First-principles data

With HSE06, we obtain for MnO₈Pb₃ in R3̄m a theoretical band gap of 1.09 eV.

Calculations on C6H4BrNO in P21 (at 4 GPa) with LDA yield a theoretical band gap of 0.77 eV.

With HSE06, we obtain for In2CS in I-42d (+4.5% uniaxial strain along [110]) a theoretical band gap of 1.37 eV.

Calculations on BaMg₂O₇Si₂ in C2/c (+2% strain along [100], no Poisson relaxation) with GW (G0W0@r²SCAN) yield a theoretical band gap of 7.15 eV.